{"formula": "otherwise unpassivated GaSb(110) surface", "case": "reaction AsH3(g) + CH3* → AsH2* + CH4(g) (exchange with a surface group; the molecule's H atom bonds to the surface group's C atom, and the rest of the molecule stays on the surface) at a surface Ga atom, adjacent Sb-H group, surface supercell of 1.58 nm²", "xc": "r²SCAN+rVV10", "transition-state interatomic distance of the H–C bond made in the reaction [Å]": 1.45, "d(As–H) at the TS (bond cleaved) [Å]": 1.82, "d(Ga–C) at the TS (bond cleaved) [Å]": 2.17, "lower bound on the imaginary frequency of the transition state [cm^-1]": 1183}
{"formula": "surface reaction AlI₃(ads) → AlI₂(ads) + I(ads) on Al/Sc-terminated Al₃Sc(111) initially covered with N(CH₃)₂ at 4.3 per nm²", "case": "slab area 1.16 × 10⁻¹⁴ cm² per cell", "xc": "RPBE//rev-vdW-DF2", "remark": "an adsorbed state may be short-lived; the layer rearranges into a higher form than its reference, and a lower one may exist; the reactant is unbound in this method, so this means little", "intrinsic activation energy of the surface step, from the adsorbed reactant [eV]": 0.93}
{"formula": "the reaction MoOCl4* → MoCl4* + O* on Si-terminated Mo3Si(110) precovered with 14.8 H per nm²", "case": "1.35 nm² cell", "xc": "rev-vdW-DF2", "remark": "this method missed its lab check on clean surfaces' barriers; the saddle has no imaginary mode on a rigid slab; the layer rearranges into a higher form than its reference, and a lower one may exist; the saddle is mainly another motion than the bond's breaking", "difference in gas-referenced transition-state energy between the covered and clean surfaces (covered − clean) [eV]": 0.74}
{"formula": "one adsorbed Ti atom on an Pt(100) substrate", "xc": "r²SCAN+rVV10", "nearest-neighbor Pt distance at the saddle point of the minimum-barrier hop [Å]": 2.23, "h_TS of the easiest hop (zero at the clean surface's outermost atom) [Å]": 1.64, "Bader charge at the saddle point for the most favorable hop [e]": 1.43, "absolute value of the Hirshfeld-projected spin moment on the adatom, easiest-hop TS [μ_B]": 0.00}
{"formula": "amorphous As2Se3", "case": "one HF molecule, at one cell's lowest site, centred 2.96 Å from the nearest atom of the undisturbed glass, closest contact H to Se 2.20 Å", "xc": "PBE0-D3(BJ) on r²SCAN+rVV10 geometries", "remark": "not checked against measurements; a learned potential made the glass", "binding energy of the dissolved species in the host (free gas as zero, negative if bound) [eV]": -0.49}
{"formula": "anatase titanium dioxide", "sg": "I4₁/amd", "case": "complex of an O vacancy and a H interstitial defect, charge +1, C2v symmetry, local vibrational mode: the highest of 2", "xc": "PBEsol at r²SCAN's lattice", "remark": "the H fills the vacancy", "harmonic frequency calculated in the 72-atom host supercell with one k-point [cm^-1]": 1252}
{"formula": "Ga₂O₃ (gallium oxide)", "sg": "R3̄c", "case": "corundum-type, under pure shear stress along [11̄00] on (0001)", "xc": "HSE06 on r²SCAN geometries", "remark": "the same calculation in r2SCAN missed its lab check", "τ_ideal (est. at r2SCAN γ_peak) [GPa]": 8.93}
{"formula": "reactant complex of the gas-phase abstraction Sc(Me-amd)Cp2 + OH → Sc(CH3NC(CH3)NCH2)Cp2 + H2O", "case": "doublet; Me-amd: N,N'-dimethylacetamidinate", "xc": "ωB97X-D3(BJ)", "S_rel (298 K, 1 bar, separated reactants as zero) [J/(mol K)]": -103.0, "length of the additional Sc-O bond between the two reactants [Å]": 1.90, "Mayer bond order (MBO) of the additional Sc–O bond linking the reactants": 0.93, "Hirshfeld group charge Q of the atoms originating from the first reactant [e]": 0.29, "excess of spin-up over spin-down electrons on the first reactant's atoms": 1.00}
{"formula": "reaction Rh(EtCp)(cod)* → Rh(cyclo[CH2CH2CHCHCH2CHCHCH])(EtCp)* + H* on Rh(111) precovered with 7.6 O per nm²", "case": "1.57 nm² cell, cod: 1,5-cyclooctadiene", "xc": "harmonic transition-state theory on r²SCAN+rVV10//rev-vdW-DF2", "remark": "the same calculation in rev-vdW-DF2 missed its lab check on clean surfaces' barriers; includes a transfer of charge that depends on the cell, and is probably overstated; the layer has a lower arrangement that the search missed; the layer rearranges into a higher form than its reference, and a lower one may exist; the search may have missed a lower arrangement of the layer; the slab's lower magnetic state isn't used; may be too fast, as any rise to the separated fragments isn't counted", "log₁₀ of the forward rate constant k_f (s⁻¹) at 200 °C": 6.0, "log₁₀ of the forward rate constant k_f (s⁻¹) at 300 °C": 7.1, "log₁₀ of the forward rate constant k_f (s⁻¹) at 400 °C": 7.8}
{"formula": "IrSi (iridium monosilicide)", "sg": "Pnma", "case": "substitutional Ca impurity at the Ir site, chemical-potential range limited by precipitation of the pure elements or by vacancies forming spontaneously, without other compounds as competing phases", "xc": "optB86b-vdW on r²SCAN geometries", "remark": "not checked against measurements", "Ca impurity formation energy in the Ir-rich limit, referenced to bulk Ca [eV]": 1.48, "Ca impurity formation energy in the Si-rich limit, referenced to bulk Ca [eV]": 0.19}
{"formula": "clean TiN(100) slab", "case": "Ta atom (in Cl4Ta; bonded to 4 Cl, and to N of the surface) of the adsorbed product of the step TaCl5 → TaCl4* + Cl*, surface coverage 0.86 nm⁻²", "xc": "RPBE ΔSCF on r²SCAN+rVV10 geometries", "remark": "not checked against measurements; the product may have lower forms; less sure for a transition metal in a compound", "XPS chemical shift of Ta 4f7/2 vs. Ta bonded to 5 Cl in TaCl₅(g) (adsorbate-free surface work function added) [eV]": -6.91}
{"formula": "AlN (aluminum nitride)", "case": "complex of a substitutional Li impurity at the Al site and a substitutional S impurity at the N site, global-minimum configuration found for each charge state", "xc": "HSE06", "remark": "its two charges lie on unlike sites or axes; not checked against measurements", "ε(+/0) − E_v [eV]": 0.83, "linear pressure coefficient of ε(+1/0) − E_VBM [meV/GPa]": -2, "pressure coefficient of E_C − ε(+1/0) [meV/GPa]": 46}
{"formula": "RuSi (ruthenium monosilicide)", "sg": "Pm3̄m", "case": "Ge impurity, chemical-potential range limited by precipitation of the pure elements or by vacancies forming spontaneously, without other compounds as competing phases", "xc": "PBEsol on r²SCAN geometries", "remark": "the same calculation in r2SCAN missed its lab check", "activation energy for Si-vacancy-mediated diffusion at equilibrium under Ru-rich conditions, referenced to the most stable site [eV]": 1.90, "activation energy for Si-vacancy-mediated diffusion at equilibrium under Si-rich conditions, referenced to the most stable site [eV]": 2.82}
{"formula": "Al(CH3CH(CH2)CH3)(hfac) adsorbed on Al/Cu-terminated η2-CuAl(001) (axes b < c < a)", "case": "hfac: hexafluoroacetylacetonate", "xc": "optB88-vdW//rev-vdW-DF2", "remark": "the same calculation in rev-vdW-DF2 missed its lab check", "E_f [Al(s)/CH₄(g)/H₂O(g)/HF(g)/H₂(g) references] [eV]": 6.76}
{"formula": "aminated monoclinic HfO2(001), with 3.8 bridging NH2 and 3.8 bridging OH per nm²", "case": "C atom (in CO2; bonded to 2 O, and to N of the surface) of reacted CO2 (turned into CH2NO2 (with NH2 from the slab, on Hf)), coverage 0.95 per nm²", "xc": "r²SCAN on r²SCAN+rVV10 geometries", "remark": "the surface is metastable, as it has a lower form; other products may be lower", "ground-state Bader charge of C [e]": 2.17}
{"formula": "MFM capacitor of tetragonal (P4mm) PbTiO₃ (001) with its Co-terminated CoAl(001) top and bottom electrodes shorted", "case": "16-cation-plane film, TiO₂-terminated at the bottom and PbO-terminated at the top, CoAl (CsCl type) strained to the film in-plane lattice, sharp interfaces, single domain", "xc": "PBEsol on r²SCAN+rVV10 geometries", "remark": "not checked against measurements; carriers spilled into the film in r2SCAN+rVV10, so barriers and fields reflect a pinned band edge, not the interface; sensitive to spin", "shift in the average of the top and bottom electron barriers on switching the polarization from down to up [eV]": 0.15}